Compound & Space group & Theory & Remark & Result & experiment \\
\hline
CuV5B6 & Amm2 & r²SCAN & - & formation energy per atom -0.7 eV per atom & - \\
rhombohedral AlF$_{3}$(01$\bar{1}$2)/rhombohedral BaTiF$_{6}$(01$\bar{1}$2) interface & - & r2SCAN+rVV10 & - & work per unit area to separate the interface into two free surfaces 1.28 J/m²; minimum atom–atom distance between film and substrate 1.76 angstrom; dipole potential step across the interface 2.83 eV & - \\
P-AuBr(001) covered by tetragonal SnO$_{2}$(110) & - & r2SCAN+rVV10 with HSE06 band edges & - & valence band discontinuity ΔE$_{v}$ (positive if higher in SnO$_{2}$) -2.65 eV; conduction band discontinuity ΔE$_{c}$ (positive if higher in SnO$_{2}$) -2.31 eV & - \\
In$_{0.3125}$Ga$_{0.6875}$As$_{0.75}$P$_{0.25}$/Ga$_{0.5625}$Al$_{0.4375}$As heterojunction (substrate: GaAs(001)) & - & HSE06 with spin–orbit coupling & - & conduction band discontinuity ΔE$_{c}$ (positive if higher in Ga0.5625Al0.4375As) 0.512 eV; valence band discontinuity ΔE$_{v}$ (positive if higher in In$_{0.3125}$Ga$_{0.6875}$As$_{0.75}$P$_{0.25}$) 0.242 eV; calculated band gap of In$_{0.3125}$Ga$_{0.6875}$As$_{0.75}$P$_{0.25}$ 1.16 eV; calculated band gap of Ga0.5625Al0.4375As 1.92 eV & - \\
P6322 Ni3N(11-21) on P-1 In4Sn3O12(100), fit 2 & - & r2SCAN+rVV10 & this method failed a lab check: work of separation & work per unit area to separate the interface into two free surfaces 1.85 J/m² & - \\
Cmmm BiTi8O7(010) on Pna21 ZnCl2(100) & - & r2SCAN+rVV10 with HSE06 band edges & this method failed a lab check: a barrier's change between two metals on one substrate & electron Schottky barrier 1.86 eV; hole Schottky barrier 3.71 eV & - \\
L12 NbRh$_{3}$(110) on top of cubic CaS(100), coincidence cell 2 & - & r2SCAN+rVV10 with HSE06 band edges & this method failed a lab check: a barrier's change between two metals on one substrate & electron Schottky barrier 0.603 eV; hole Schottky barrier 2.79 eV & - \\
hexagonal Hf$_{4}$Ta$_{2}$AlC$_{5}$ & P6$_{3}$/mmc, no. 194 & r²SCAN & - & mass density 12.24 g cm⁻³; signed distance to the hull of all other phases (positive above) 9 meV atom⁻¹; cohesive energy E$_{c}$ 7.84 eV per atom; N(E$_{F}$) 0.24 per eV per atom & - \\
R-3 CaSnF6(01-12) on P63/mmc InGaO3(0001) & - & r2SCAN+rVV10 with HSE06 band edges & - & valence band discontinuity ΔE$_{v}$ (positive if higher in CaSnF$_{6}$) -3.99 eV; conduction band discontinuity ΔE$_{c}$ (positive if higher in CaSnF$_{6}$) 0.684 eV & - \\
Ba2CuO3 & Immm & r2SCAN+U & - & shear modulus 41 GPa; elastic modulus (E) 107 GPa & - \\
tetragonal AgIn$_{5}$Se$_{8}$(001) covered by tetragonal PbClF(001) & - & r2SCAN+rVV10 with HSE06 band edges & - & valence band discontinuity ΔE$_{v}$ (positive if higher in PbClF) -1.71 eV; conduction band discontinuity ΔE$_{c}$ (positive if higher in PbClF) 1.40 eV & - \\
orthorhombic V$_{3}$B$_{4}$(001)/hexagonal AlN(10$\bar{1}$0) interface & - & r2SCAN+rVV10 & this method failed a lab check: work of separation & work per unit area to separate the interface into two free surfaces 2.81 J/m² & - \\
I4/mmm TiAl3(001) on F-43m ZnS(100), fit 2 & - & r2SCAN+rVV10 & this method failed a lab check: work of separation & work per unit area to separate the interface into two free surfaces 1.90 J/m² & - \\
ErAs/Cd$_{2}$SeTe(110) & - & r2SCAN with HSE06 band edges & this method failed a lab check: a barrier's change between two contacts on one III–V crystal; this method failed a lab check: a barrier's change between two nitrides or other such compounds on Si or Ge; 4f levels left out & electron Schottky barrier -0.522 eV; hole Schottky barrier 1.62 eV & - \\
t-HfO$_{2}$(101) covered by hexagonal MoS$_{2}$(0001) & - & r2SCAN+rVV10 with HSE06 band edges & - & valence band discontinuity ΔE$_{v}$ (positive if higher in MoS$_{2}$) 2.71 eV; conduction band discontinuity ΔE$_{c}$ (positive if higher in MoS$_{2}$) -2.15 eV & the interface of HfO2 with MoS2: conduction band offset = 1.52 eV (HfO2's edge is the higher, monolayer MoS2) \\
WS$_{2}$/PtSSe van der Waals heterostructure & - & r2SCAN+rVV10 & - & adhesion energy 16.1 meV Å⁻²; d$_{int}$ 3.47 angstrom; interlayer dipole step -0.00501 eV & - \\
Cr(110)–ζ-Fe2N-structured V$_{2}$C(111) interface & - & r2SCAN+rVV10 & - & reversible work per unit area to separate the interface into two free surfaces 3.39 J/m²; work of adhesion (capped at twice the metal surface energy) 3.39 J/m²; contact angle θ 85.3 deg; metal–substrate distance 1.02 angstrom & - \\
WSi$_{2}$/Si(111) & - & r2SCAN with HSE06 band edges & - & electron Schottky barrier 0.588 eV; hole Schottky barrier 0.531 eV & WSi2 on Si: Schottky barrier for electrons = 650 meV (n-type Si), Schottky barrier for holes = 0.43 eV (p-type Si) \\
Y$_{3}$Ge$_{5}$/Ge(100) & - & r2SCAN with HSE06 band edges & - & electron Schottky barrier 0.395 eV; hole Schottky barrier 0.258 eV & - \\
trigonal MgI$_{2}$(0001) covered by trigonal SnS$_{2}$(0001), coincidence cell 2 & - & r2SCAN+rVV10 with HSE06 band edges & - & valence band discontinuity ΔE$_{v}$ (positive if higher in SnS$_{2}$) -0.576 eV; conduction band discontinuity ΔE$_{c}$ (positive if higher in SnS$_{2}$) -2.43 eV & - \\
rhombohedral yttria & R$\bar{3}$c, no. 167 & r²SCAN & - & K$_{0}$ 148 GPa & Y2O3 (Ia-3): bulk modulus = 145 GPa \\
cubic Ir(100)/hexagonal AlN(10$\bar{1}$0) interface, coincidence cell 2 & - & r2SCAN+rVV10 & - & minimum atom–atom distance between film and substrate 2.10 angstrom; dipole potential step across the interface 1.18 eV & - \\
tetragonal Th$_{2}$SnO$_{2}$ & I4/mmm, no. 139 & r²SCAN & - & shear modulus 46 GPa; elastic modulus (E) 121 GPa & - \\
bct In(101)/cubic ZnFe$_{2}$O$_{4}$(111) interface & - & r2SCAN+rVV10 & this method failed a lab check: work of separation & work per unit area to separate the interface into two free surfaces 1.36 J/m² & - \\